Calculated properties

Calculations on Sn on Si's site at the Frank partial of interstitial type in Si (Fd-3m) (Burgers vector 1/3⟨111⟩, line along ⟨110⟩, fault plane (111), core structure: 5/7 ring, with every atom fourfold, one defect per 15.4 Å of line) with dielectric-dependent r2SCAN hybrid on r2SCAN geometries (remark: the same calculation in r2SCAN missed its lab check) yield a defect–dislocation binding energy for q = 0, positive for attraction of 0.69 eV.